Computed values

Compound	Symmetry	System	Theory	Remark	Result	experiment
tetragonal Sc$_2$PBr$_3$	P4/mmm, tetragonal	neutral V$_\text{Br}$ center (4-fold site), 24-site supercell	DFT-PBEsol	doubtful	mean density of states in a window of roughly ±0.4 eV centred on E$_F$ 0.469 states/eV per atom	-
trigonal In$_3$GaSe$_3$S	P3m1, trigonal	-	PBE+D4	-	calculated maximum gap around the Fermi energy 0.488 eV; calculated gap between the highest occupied and lowest unoccupied levels 0.488 eV	-
monoclinic WMoSe$_4$	Pm, monoclinic	2D slab, number of layers: 2	HSE06@PBE	doubtful	ionization energy 5.18 eV	-
monoclinic TiSiO$_4$ (titanium orthosilicate)	P2, monoclinic	-	DFT (LDA)	doubtful	harmonic mean of the directional hole effective masses 2.663 mₑ	-
TiNbO4	P21/c	-	MACE-MPA-0 (machine-learned potential)	-	polycrystalline shear modulus in the Voigt-Reuss-Hill approximation 72.22 GPa; E$_{Hill}$ 192.4 GPa	-
RhPd	P4/mmm	(110) surface, 11.5 Å film	DFT-PBEsol	-	γ$_{surf}$ 2.31 J m-2	-
trigonal FeCo$_2$(0001)	P$\bar{3}$m1, trigonal	thickness t = 6.2 Å	DFT-PBE	-	calculated E$_{gap}$ 0.00 eV	-
B6P5N	Cm	Si substituting for B (site 4 of 4), 1 in 24	WC	-	calculated maximum gap around the Fermi energy 1.061 eV; calculated gap between the highest occupied and lowest unoccupied levels 0.000 eV	-
monoclinic Nb$_3$CN$_2$	C2/m, monoclinic	-	PET-OMat-S (machine-learned potential)	-	polycrystalline shear modulus in the Voigt-Reuss-Hill approximation 130.7 GPa; E$_{Hill}$ 339.6 GPa	-
trigonal Ga$_4$SeS$_3$	P3m1, trigonal	neutral V$_\text{S}$ center (site 1 of 3), (0001) biaxial strain ε = -0.8%, 32-atom cell, relative to the pure elements	rev-vdW-DF2	-	defect formation enthalpy ΔH$_f$ 3.04 eV	-
rutile stannic oxide	-	N$_\text{O}$ center, sublattice concentration 1/16	DFT-PBEsol	-	total magnetic moment per cell 1 μB; maximum atom-resolved spin moment 0.679 μB	-
Sb3Al2GaP2As4	Cm	-	rev-vdW-DF2	-	formation enthalpy -0.12 eV per atom	-
ScAl2N3	P63mc	Hg substituting for Sc, 1 in 6	DFT-r2SCAN	-	calculated maximum gap around the Fermi energy 2.882 eV; calculated gap between the highest occupied and lowest unoccupied levels 0.000 eV	-
tetragonal WGeSi	I4mm, tetragonal	Hf$_\text{W}$ center, sublattice concentration 1/9	DFT-PBE	-	mean density of states in a window of roughly ±0.4 eV centred on E$_F$ 0.257 states/eV per atom	-
monoclinic Ru$_3$RhCo$_2$Al$_6$(100)	P2/m, monoclinic	thickness t = 18.6 Å	DFT-PBE	-	mean density of states in a window of roughly ±0.2 eV centred on E$_F$ 0.645 states/eV per atom	-
MoReSe4	Cm	sheet, 1 layer	DFT-r2SCAN	-	mean density of states in a window of roughly ±0.2 eV centred on E$_F$ 0.398 states/eV per atom	-
ZrTiSn2S8	-	sheet	LAK	-	CBM depth below vacuum 6.23 eV	-
Na2NiTiO4	P2/m	neutral Ni-on-Na antisite (site 2 of 2), 32-atom cell	DFT-PBE	doubtful: the cell's symmetry or starting geometry may have kept it from a lower structure	maximum atom-resolved spin moment 1.518 μB	-
Sc4Y3N7	C2/m	neutral Y vacancy (site 1 of 2), 42-atom cell, from the pure elements	DFT-r2SCAN	-	defect formation enthalpy ΔH$_f$ 9.00 eV	-
HfZrTaSe6	Cm	-	DFT (LDA)	doubtful: it includes the strain energy of another functional's geometry	formation enthalpy -1.17 eV per atom	-
HfTiO4	P21/c	(010) surface, 9.5 Å film	DFT-r2SCAN	doubtful: it includes the strain energy of another functional's geometry	γ$_{surf}$ 1.16 J m-2	-
monoclinic MgTiO$_3$ (magnesium metatitanate)	C2/m, monoclinic	-	DFT-PBEsol	-	static dielectric constant ε$_0$ 25.3	MgTiO3 (R-3): static permittivity 16 (microwave circulator material)
hexagonal AlHfN$_2$F	P$\bar{6}$m2, hexagonal	-	revPBE	doubtful: it includes the strain energy of another functional's geometry	formation enthalpy -1.42 eV per atom	-
AgSe	-	(110) slab, ca. 10 Å thick, outermost selenium exchanged for bromine	r²SCAN+SOC	-	work function φ 6.04 eV	-